| Compound | System | Method | Remark | Result |
|---|---|---|---|---|
| Si0.5Ge0.5(100), with OH on each dimer's Si and H on its Ge, on alternate sides of the row | reaction O-H* + Hf(NMe2)4 → O-Hf(NMe2)3* + HNMe2 (Hf(NMe2)4 = tetrakis(dimethylamido)hafnium), 1.22 nm² cell, gas at 10 Pa | transition-state theory on r2SCAN+rVV10 | this method missed its lab check on sticking probabilities; an upper limit; no saddle was found; one random arrangement of the alloy | base-10 logarithm of the reactive sticking coefficient, 250 °C 0.0 |
| OH-terminated amorphous HfO₂ (6.7 OH nm⁻²) | reaction O-H* + Hf(NMe2)4 → O-Hf(NMe2)3* + HNMe2 (Hf(NMe2)4 = tetrakis(dimethylamido)hafnium) at a full inhibitor layer of CF3C2H4SH (bound by CF3C2H4SH + OH* → C3H4SF3* + H2O; 3.3 per nm²), in-plane cell area 1.19 nm² | r2SCAN+rVV10 | an unconfirmed saddle; one patch of a glass that a learned potential made | Bader partial charge on the reacting Hf atom in the transition-state structure 2.43 e; Bader partial charge on the reacting N atom in the transition-state structure -1.15 e |
| native oxide of molybdenum, modeled as amorphous MoO₃ with 4.1 OH per nm² | reaction Ru(PhEt)(Et-chd) → C16H21Ru* + H* (by C-H scission; Ru(PhEt)(Et-chd) = (1-ethyl-1,4-cyclohexadiene)(ethylbenzene)ruthenium), 1.46 nm² slab cell, gas phase at 10 Pa | transition-state theory on r2SCAN+rVV10 | this method missed its lab check on sticking probabilities; a by-product's leaving isn't counted; a lower path may exist; an upper limit; from a constrained structure, not a true saddle; its electronic state is in doubt; one patch of a glass that a learned potential made; other bonds change too; the product can fall back, so it assumes a further step that takes 1 s; with estimated vibrations | log10 of the net rate per site in s⁻¹ at 150 °C, ignoring competing reactions -6.7; log10 of the net rate per site in s⁻¹ at 250 °C, ignoring competing reactions -3.5; log10 of the net rate per site in s⁻¹ at 350 °C, ignoring competing reactions -2.9; log10 of the net rate per site in s⁻¹ at 450 °C, ignoring competing reactions -2.9 |
| clean Cu(100) | reaction Hf(NMe2)4 → C8H23HfN4* + H* (by C-H scission; Hf(NMe2)4 = tetrakis(dimethylamido)hafnium) at a full inhibitor layer of aniline (bound by aniline → C6H6N* + ½ H2; 3.9 per nm²), in-plane cell area 1.01 nm² | r2SCAN+rVV10 | not checked against measurements | apparent barrier (transition state vs. separated reactants) 1.04 eV; reaction barrier from the adsorbed state 1.83 eV; reaction energy with the products still adsorbed, referenced to the separated reactants 0.21 eV |
| amorphous Al2O3 with 7.2 OH per nm² | reaction O-[C4H12NSi]* + MoCl5 → O-MoCl4* + [C4H12NSi]Cl at a full inhibitor layer of bis(dimethylamino)dimethylsilane (bound by SiMe2(NMe2)2 + H* → SiC4H12N* + C2H7N; 1.8 per nm²), 1.11 nm² cell, gas at 10 Pa | transition-state theory on optB88-vdW//r2SCAN+rVV10 | not checked against measurements; an unconfirmed saddle; one patch of a glass that a learned potential made; other bonds change too; the slab has a lower form; with estimated vibrations | log k (base 10, k in s⁻¹) for the surface reaction from the adsorbed state at 400 °C 3.8 |
| clean (100) surface of TiN | reaction Mo(CO)6 → Mo(CO)5* + CO* at a full inhibitor layer of butanoic acid (bound by nPrCOOH → C4H7O2* + ½ H2; 5.6 per nm²), in-plane cell area 1.78 nm² | r2SCAN+rVV10 | not checked against measurements; from a constrained structure, not a true saddle; its electronic state is in doubt | apparent barrier (transition state vs. separated reactants) 4.12 eV; reaction barrier from the adsorbed state 4.60 eV; ΔETS, inhibited minus uninhibited surface, each at its best site 5.21 eV |
| a-Ta₂O₅ with 4.7 OH nm⁻², bearing O-Ru(C₅H₅)* from O-H* + RuCp2 → O-Ru(C₅H₅)* + CpH | reaction Ru(C5H5)* + H2 → RuH* + CpH, in-plane cell area 1.27 nm² | rev-vdW-DF2//r2SCAN+rVV10 | not checked against measurements; from a constrained structure, not a true saddle; one patch of a glass that a learned potential made; the reference surface relaxed to a lower form; the slab has a lower form | apparent barrier (transition state vs. separated reactants) 0.36 eV |
| clean W(110) | reaction Hf(NEtMe)4 → C12H31HfN4* + H* (by C-H scission; Hf(NEtMe)4 = tetrakis(ethylmethylamido)hafnium) at a full inhibitor layer of butanethiol (bound by BuSH → C4H9S* + ½ H2; 6.1 per nm²), 1.48 nm² slab cell, gas phase at 10 Pa | transition-state theory on r2SCAN+rVV10 | not checked against measurements; from a constrained structure, not a true saddle; with estimated vibrations | Arrhenius activation energy of the reaction from the adsorbed state at 250 °C 6.01 eV; lg(A/s⁻¹) for the forward reaction of the adsorbed reactant, T = 250 °C 9.4; log k (base 10, k in s⁻¹) for the surface reaction from the adsorbed state at 250 °C -48.5; base-10 logarithm of the reactive sticking coefficient, 250 °C -64.3 |
| AlN(0001), with NH2 on three in four of the top Al atoms and NH3 on the rest, carrying the product of Ru(chd)(CO)3 → Ru(chd)(CO)2* + CO | reaction Ru(chd)(CO)2* + H2 → Ru(chd)(CO)(H2)* + CO (with further changes of bonds), in-plane cell area 1.00 nm² | r2SCAN+rVV10 | not checked against measurements; the polar slab has an unscreened field; the reference surface relaxed to a lower form; the surface rearranged as it relaxed | reaction energy with the products still adsorbed, referenced to the separated reactants 1.38 eV; ΔEr for non-interacting reactants going to non-interacting products 1.57 eV; reaction energy for desorption of the gaseous product 0.19 eV |
| clean Ru(0001) | reaction HfCp2Me2 → Hf(C5H5)Me2* + C5H5* (HfCp2Me2 = bis(cyclopentadienyl)dimethylhafnium) at a full inhibitor layer of bis(dimethylamino)dimethylsilane (bound by SiMe2(NMe2)2 → SiC6H17N2* + ½ H2; 1.9 per nm²), less one molecule per cell,, in-plane cell area 1.57 nm² | optB88-vdW//r2SCAN+rVV10 | not checked against measurements; a product has no bond to the surface, and might desorb | reaction energy with the products still adsorbed, referenced to the separated reactants -0.23 eV |
| amorphous SiO2 with 4.1 OH per nm² | reaction [C2H3O2]* + CoCp(CO)2 → [C2H3O2]Co(C5H5)(CO)* + CO (CoCp(CO)2 = dicarbonyl(cyclopentadienyl)cobalt) at a full inhibitor layer of acetic acid (bound by AcOH + OH* → C2H3O2* + H2O; 3.4 per nm²), 1.45 nm² cell | ωB97M-V//r2SCAN+rVV10 | not checked against measurements; an unconfirmed saddle; its electronic state is in doubt; one patch of a glass that a learned potential made; the slab has a lower form | apparent barrier (transition state vs. separated reactants) 0.98 eV; reaction barrier from the adsorbed state 1.70 eV |
| bare cubic TaN(100), distorted | reaction C2H3O2* + H2 → AcOH + H* at a full inhibitor layer of acetic acid (bound by AcOH → C2H3O2* + ½ H2; 5.2 per nm²), 1.54 nm² cell | RPBE//r2SCAN+rVV10 | r2SCAN+rVV10 missed its lab check on layers' densities and losses; a structure isn't fully relaxed; the ideal slab's distortion is peculiar to this cell; the top comes before the co-reactant splits | reaction barrier from the adsorbed state 1.15 eV; apparent barrier (transition state vs. separated reactants) 1.35 eV |
| a-TiO₂ (4.1 OH/nm²) bearing O-MoO₂(acac)* formed by O-H* + MoO₂(acac)2 → O-MoO₂(acac)* + Hacac | reaction MoO2(acac)* + H2 → (MoO2(acac)·H2)* (with its H-H bond parted), in-plane cell area 1.46 nm² | r2SCAN+rVV10 | one patch of a glass that a learned potential made; the precursor's own reaction is doubtful | H-O distance at the transition state (a bond that the reaction forms, shorter of two) 1.27 Å; H-O distance at the transition state (a bond that the reaction forms, longer of two) 1.29 Å; interatomic H–H distance at the TS for a bond that breaks 1.06 Å; lower limit of the transition-state imaginary frequency 1726 cm-1 |
| clean NiSi(010) facet (space group No. 62 in the Pnma setting, shortest lattice vector b) | reaction [C4H9S]* + Hf(NMe2)4 → NMe2* + [C4H9S]Hf(NMe2)3 (Hf(NMe2)4 = tetrakis(dimethylamido)hafnium) at a full inhibitor layer of butanethiol (bound by BuSH → C4H9S* + H*; 4.4 per nm²), less one molecule per cell,, 1.13 nm² slab cell, gas phase at 10 Pa | transition-state theory on r2SCAN+rVV10 | not checked against measurements; from a constrained structure, not a true saddle; other bonds change too; the reference layer relaxed to a lower form; the slab has a lower form; with estimated vibrations | base-10 logarithm of the reverse rate coefficient in s⁻¹ at 250 °C -7.1 |
| clean Pt(111) | H2O adsorbed on a full inhibitor layer of 3-hexyne (bound by hexyne → C6H9* + ½ H2; 3.0 per nm²), in-plane cell area 1.67 nm² | optB88-vdW//r2SCAN+rVV10 | r2SCAN+rVV10 missed its lab check on layers' densities and losses | molecular E_ads, negative for exothermic adsorption -0.28 eV |
| (2×1)-reconstructed Si(100) with each dimer capped by one NH₂ and one H (NH₂ groups all on the same side of the row) | RuO4 adsorbed, in-plane cell area 1.18 nm² | optB88-vdW//r2SCAN+rVV10 | not checked against measurements; a lower, reacted state exists; an electron probably moves on adsorption | molecular E_ads, negative for exothermic adsorption -0.80 eV |
| β-Si3N4(0001) with 6.0 Si-H and 6.0 NH per nm² | (cyclopentadienyl)tris(dimethylamido)hafnium adsorbed, 1.50 nm² cell, gas at 10 Pa | transition-state theory on HSE06-D3(BJ)//r2SCAN+rVV10 | not checked against measurements | log10 of the equilibrium fractional coverage of the molecular (non-dissociated) precursor state at 250 °C, ignoring its reactions -6.8 |
| amorphous WO₃ with an OH density of 4.1 nm⁻², as a model of native W oxide | reaction Mo(MeCp)(CO)2(NO) → Mo(MeCp)(CO)(NO)* + CO (Mo(MeCp)(CO)2(NO) = dicarbonyl(methylcyclopentadienyl)(nitrosyl)molybdenum), in-plane cell area 1.46 nm² | HSE06-D3(BJ)//r2SCAN+rVV10 | not checked against measurements; its electronic state is in doubt; one patch of a glass that a learned potential made | reaction energy with the products still adsorbed, referenced to the separated reactants 0.34 eV; ΔEr for non-interacting reactants going to non-interacting products 0.55 eV; reaction energy for desorption of the gaseous product 0.21 eV |
| clean CoSi₂(111) whose top three atomic planes are Si, Co and Si, in that order | reaction HfCl4 → HfCl3* + Cl* at a full inhibitor layer of butanethiol (bound by BuSH → C4H9S* + H*; 3.6 per nm²), less one molecule per cell,, in-plane cell area 1.10 nm² | rev-vdW-DF2//r2SCAN+rVV10 | not checked against measurements | reaction energy with the products still adsorbed, referenced to the separated reactants -0.69 eV |
| clean (110) surface of NiAl | methoxo(methyl)bis(methylcyclopentadienyl)hafnium adsorbed, in-plane cell area 0.92 nm² | r2SCAN+rVV10 | - | d_min(O_molecule–Al_surface) 1.96 Å; maximum adsorption-induced Hf–O bond stretching in the molecule 11 %; net charge of the adsorbed molecule by Bader charge analysis -0.20 e |
| clean Mo(110) | MoF6 adsorbed on a full inhibitor layer of ethanol (bound by EtOH → C2H5O* + ½ H2; 5.9 per nm²), 1.54 nm² slab cell, gas phase at 10 Pa | transition-state theory on r2SCAN+rVV10 | not checked against measurements; the adsorbed precursor is ionized, so this holds only at about one per cell; with estimated vibrations | log10 of the equilibrium fractional coverage of the molecular (non-dissociated) precursor state at 400 °C, ignoring its reactions 0.0 |
| rutile SnO₂(110) with 4.7 nm⁻² terminal OH and 4.7 nm⁻² bridging OH | reaction O-H* + MoCl5 → O-MoCl4* + HCl, 1.29 nm² slab cell, gas phase at 10 Pa | transition-state theory on r2SCAN+rVV10 | not checked against measurements; other bonds change too; sensitive to the slab's thickness | Arrhenius desorption energy E_des of the gaseous product, T = 250 °C 0.23 eV; base-10 logarithm of the Arrhenius A factor for release of the gaseous product from the surface, in s⁻¹, at 250 °C 14.5; base-10 logarithm of the product desorption rate constant in s⁻¹ at 250 °C 12.3 |